Calculated properties

Calculations on AlCuAu<sub>2</sub> (#123) with r²SCAN yield a reflectivity (450 nm) of 56 %, a reflectivity (550 nm) of 56 %, a reflectivity (633 nm) of 63 % and a reflectivity (650 nm) of 66 %.
Calculations on SnNpCs<sub>2</sub>S<sub>4</sub> (#10) with r²SCAN+rVV10 shifted to the HSE06 gap yield a refractive index in the long-wavelength limit of 2.55, an ε<sub>inf</sub> of 6.48, a n at 589 nm of 2.61, a Δn (long-wavelength limit) of 0.411, a Δn(589 nm) of 0.300 and a direct-transition absorption onset at α = 1 × 10⁴ cm⁻¹ of 1.36 eV.
With r²SCAN, we obtain for GaTa<sub>3</sub>Si (#65) a N(E<sub>F</sub>) of 0.29 per eV per atom.
Calculations on tin-119 Mössbauer spectra of Sn<sub>4</sub>PdIr<sub>3</sub> (#10) with r²SCAN yield a mean isomer shift δ with respect to CaSnO<sub>3</sub> or SnO<sub>2</sub> of 1.69 mm/s.
Calculations on Pt<sub>3</sub>NdB (#99) with r²SCAN yield a mean interband ε″ (800–2500 nm) of 29.
With r²SCAN+rVV10, we obtain for InTlRb<sub>2</sub>Cl<sub>6</sub> (#14) a mean Bader basin volume V<sub>Bader</sub> of Rb of 28.5 Å^3, a mean Bader basin volume V<sub>Bader</sub> of Tl of 30.7 Å^3, a mean Bader basin volume V<sub>Bader</sub> of In of 13.6 Å^3 and a mean Bader basin volume V<sub>Bader</sub> of Cl of 34.0 Å^3.
With r²SCAN, we obtain for Rb<sub>3</sub>GdB<sub>2</sub>O<sub>6</sub> (#164) an asymptotic Curie temperature of -0.91 K.
With r²SCAN, we obtain for FeHf<sub>3</sub>Sc<sub>3</sub>As<sub>2</sub> (#189) a 4s-projected electron count per As site in the occupied bands of 1.6, an E<sub>F</sub>-referenced center of mass of the occupied As 4s partial DOS of -11.57 eV, a 4p-projected electron count per As site in the occupied bands of 4.0 and an E<sub>F</sub>-referenced center of mass of the occupied As 4p partial DOS of -3.61 eV.
With r²SCAN, we obtain for Au<sub>7</sub>La<sub>3</sub>Ge<sub>4</sub> (#12) a DOS(E<sub>F</sub>) (with SOC) of 0.35 per eV per atom.
With r²SCAN+rVV10, we obtain for C9H10O4 (P21) a density-of-states mass of conduction electrons of 7.9 m0, an effective conduction band density of states (300 K) of 5.6e+20 per cm³, an energy separation between the two lowest conduction bands of 0.00 eV, a m<sub>h</sub>* of 46 m0, a hole density-of-states effective mass of 22 m0 and a N<sub>v</sub> at 300 K of 2.7e+21 per cm³.
With r²SCAN, we obtain for Nb3In (Pm-3n) a plasma frequency of 4.09 eV, an rms band velocity at the Fermi level of 2.64 ×10⁵ m/s and a product of resistivity and mean free path of 8.71 ×10⁻¹⁶ Ω m².
With r²SCAN+U+rVV10, we obtain for MnCdTl<sub>2</sub>Cl<sub>6</sub> (#148) an electron effective mass m* of 0.51 m0.
With r²SCAN, we obtain for Li2P2S6 (C2/m) a r²SCAN bandgap excluding SOC of 2.12 eV.
With r²SCAN, we obtain for ZnPtRhHf (#216) a Re ε<sub>r</sub> at 633 nm wavelength of -2.0 and an imaginary part of the relative permittivity at 633 nm of 9.0.
With r²SCAN, we obtain for Ir<sub>2</sub>Ni<sub>2</sub>Co<sub>3</sub> (#12) an atomic volume of 11.9 Å³/atom.
Calculations on Cu<sub>4</sub>PaSi<sub>3</sub> (#123) with r²SCAN yield an atomic volume of 14.8 Å³/atom.
Calculations on AlNaGeSe<sub>3</sub> (#11) with HSE06 yield a computed band-gap energy of 1.59 eV.
Calculations on Pt<sub>4</sub>Mo<sub>5</sub> (#139) with r²SCAN yield a volume-specific absorption cross-section σ<sub>abs</sub>/V of a small sphere in H₂O (400–700 nm) of 9.3 μm²/μm³ and a volume-specific absorption cross-section σ<sub>abs</sub>/V of a small sphere in H₂O (700–1350 nm) of 3.0 μm²/μm³.
With r²SCAN, we obtain for ordered PdSn<sub>0.75</sub>Ge<sub>0.25</sub> (#6) (remark: metallic, and in good metals electrons carry most of the heat) a Pugh's ratio B/G of 2.90, a longitudinal speed of sound of 4.19 km s⁻¹, a transverse speed of sound of 2.04 km s⁻¹, a mean acoustic wave velocity of 2.29 km s⁻¹, a Debye temperature T<sub>D</sub> of 257 K and a minimum lattice thermal conductivity of 0.65 W m⁻¹ K⁻¹.
With r²SCAN, we obtain for Li<sub>6</sub>OCl<sub>4</sub> (#167) a distance to the convex hull of 48 meV per atom, an E<sub>coh</sub> per atom of 3.59 eV per atom and a crystal density of 1.99 g/cc.
With r²SCAN, we obtain for Zn<sub>2</sub>Au<sub>3</sub>Mg (#123) a plasma frequency of 8.34 eV, an rms band velocity at the Fermi level of 13.7 ×10⁵ m/s, a product of resistivity and mean free path of 9.91 ×10⁻¹⁶ Ω m², an ω<sub>p</sub>,min of 7.29 eV, a maximum plasma energy ħω_p of 8.83 eV and a ρλ product along the best axis of 8.97 ×10⁻¹⁶ Ω m².
Calculations on Sn<sub>2</sub>Mg<sub>2</sub>SrO<sub>7</sub> (#139) with HSE06 yield a computed band-gap energy of 3.39 eV.
Calculations on Ca2NiRhZn (Imm2) with r²SCAN yield a volume-specific absorption cross-section σ<sub>abs</sub>/V of a small sphere in H₂O (400–700 nm) of 18 μm²/μm³ and a volume-specific absorption cross-section σ<sub>abs</sub>/V of a small sphere in H₂O (700–1350 nm) of 6.7 μm²/μm³.
Calculations on Pd<sub>6</sub>Mg<sub>2</sub>B (#123) with r²SCAN yield a CIELAB lightness of 83, a colour parameter a* of 0.00, a CIELAB yellow-blue coordinate b* of 4 and a C* (CIELAB color) of 4.